Task: estimate the r2SCAN result for titanium impurity at the CSL Σ3 (112)[11̄0] symmetric tilt boundary in face-centred cubic copper (substituting on the most open Cu site, one solute atom per 0.63 nm²) (remark: this method missed its lab check).
Answer: E_seg vs. substitutional solute in bulk Cu (E_seg < 0: segregation favored) -0.19 eV